DFT results

With r²SCAN+rVV10, we obtain for Tl3AsS4 in Pnma a Bader partial charge averaged over Tl sites of 0.62 e, a Bader partial charge averaged over As sites of 1.17 e and a Bader partial charge averaged over S sites of -0.76 e.